First-principles data

Task: estimate the r2SCAN meta-GGA result for L12 Ni3Si (biaxial ε∥ = +2.4%, (111) plane).
Answer: average Fermi velocity 1.692 10⁵ m/s

Task: estimate the revPBE+D3(BJ) result for MgTe2 (space group R-3m).
Answer: average Fermi velocity 3.558 10⁵ m/s

Task: estimate the GGA-PBE result for AlCoMnSi (space group F-43m) (+1.5% [111] uniaxial strain).
Answer: average Fermi velocity 3.054 10⁵ m/s, E(ε) − E(0) 2.184 meV/atom and uniaxial tensile stress (negative in compression) 4.077 GPa

Experimentally, unstrained NTb (rock salt, Fm-3m) has an ordered moment of 7 μB (for Tb).
Q: What does GGA-PBEsol give for NaCl-type NTb (+0.8% [111] uniaxial strain)?
A: The average Fermi velocity is 0.666 10⁵ m/s and the highest spin moment of any atom is 6.018 μ_B.

Q: What does GGA-PBE give for CsCl-type RhMg (space group Pm-3m)?
A: The average Fermi velocity is 5.790 10⁵ m/s, the direction-averaged Drude plasma frequency is 6.770 eV and the ρ × λ (directional average) is 7.951 10⁻¹⁶ Ω m².

Task: estimate the TPSS result for gamma-HTi (space group P4_2/mmc) (biaxial ε∥ = -2.4%, (001) plane).
Answer: average Fermi velocity 2.658 10⁵ m/s

Q: What does r²SCAN+rVV10 give for AgCuSn (space group P3m1) (with the lattice vectors of AgCuAl) (remark: doubtful)?
A: The average Fermi velocity is 10.96 10⁵ m/s.

Task: estimate the vdW-DF-cx result for GeMgPSb (space group R3m) (remark: doubtful).
Answer: average Fermi velocity 3.312 10⁵ m/s

Q: What does r2SCAN meta-GGA give for L11 CuPt (space group R-3m) (with the lattice vectors of NiPt)?
A: The average Fermi velocity is 8.143 10⁵ m/s.

Task: estimate the PW91 result for Al2Ti (space group Fm-3m).
Answer: average Fermi velocity 4.082 10⁵ m/s

Q: What does GGA-PBEsol give for Nb2CuAl (space group Pmmm) (+1% biaxial strain in the (001) plane) (remark: doubtful)?
A: The average Fermi velocity is 3.553 10⁵ m/s.

Task: estimate the r2SCAN meta-GGA result for Ag2Hg (space group P6/mmm) (remark: doubtful).
Answer: average Fermi velocity 11.35 10⁵ m/s